Compound & Space group & Case & Method & Remark & Result \\
\hline
RbEuS$_{2}$ & #166 & Cl$_{S}$, 1 in 14 & GGA-PBEsol & - & lattice constant a 4.143 Å; lattice constant c 22.55 Å; mean distance from the doped site to its 3 nearest neighbours 2.961 Å; change in volume per atom 0.643 % \\
MgCuAs & P63mc & - & GGA-PBEsol & without LO-TO splitting & highest zone-center phonon frequency 287 cm⁻¹ \\
WReS$_{4}$ & #59 & 2D sheet, 1 layer & rVV10 & - & formation energy -0.5 eV per atom \\
monostrontium ruthenate & #20 & neutral V$_{Sr}$ (5-fold site), 40-atom cell & r²SCAN & - & mean outward shift of the defect site's first shell of neighbours 0.092 Å; largest shift of a host atom 0.155 Å \\
ScPb$_{2}$ & #11 & - & GGA-PBEsol & - & computed band gap 0.0 eV \\
CaFe$_{2}$SiP(100) slab & #107 & 7.7 Å film & MGGAC & doubtful & work function 3.9 eV \\
Ta$_{2}$Ru(110) slab & #123 & 4.5 Å film & r²SCAN & - & surface energy 2.6 J/m² \\
YCuMnTe$_{3}$ & #63 & 2D sheet, 2 layers & HSE & doubtful & computed band gap 0.4 eV \\
TiNbMo(11-20) slab & #156 & 11.2 Å film & HSE03+SOC & doubtful: it includes the strain energy of another functional's geometry & surface energy 2.4 J/m² \\
Ba2LaAg5S6 & C2/m & Te substituting for S (next to 5 Ag), 1 in 12 & SevenNet-l3i5+D3(BJ) (machine-learned potential) & - & substitution energy 0.6 eV \\
dichlorodioxomolybdenum(VI) & - & 2D sheet & HLE16 & - & electron affinity 7.8 eV \\
TiAgCu$_{4}$ & #216 & Au$_{Cu}$, 1 in 16 & vdW-DF-cx & - & density of states within about 0.4 eV of the Fermi level 0.616 states/eV per atom \\
beta-PbO2 & P42/mnm & Sc substituting for Pb, 1 in 8 & PBEsol+U+SOC & doubtful & net spin moment of the cell 0.007 μB; largest spin moment on one atom 0.001 μB \\
AgCu$_{4}$Al$_{2}$ & - & slab cut parallel to the (100) plane, about 8 Å thick (on the ordered crystal's own axes), with Ni for the outermost Ag & GGA-PBEsol & - & mean distance to the nearest neighbour 2.469 Å; height between the outermost atoms 6.083 Å; distance from a replaced site to the nearest atom of the rest of the film 2.428 Å \\
Ga$_{2}$S$_{2}$Te(010) slab & #9 & 13.9 Å film & r²SCAN+D4 & - & ionization potential 5.6 eV \\
SrCuO6I & P312 & (11-20) surface, 5.1 Å film & r²SCAN & - & largest spin moment on one atom 0.000 μB \\